Computed values

With HSE06 ΔSCF on r²SCAN+rVV10 geometries, we obtain for a surface Hf atom (bonded to 6 O, and to Cl of the adsorbate; 2.4 Å below the adsorbate-free surface's top heavy atom) beside reacted HCl (split into Cl (on Hf) and H (on O)) on hydroxyl-covered m-HfO₂(1̄11) with terminal OH at 2.3/nm², bridging OH at 2.3/nm² and H₂O at 2.3/nm² (θ = 0.76 nm⁻²) (remark: its lab check passed, but had no case like this; other products may be lower; less sure for a transition metal in a compound) a Hf 4f7/2 core-level shift with respect to the substrate line of 0.25 eV.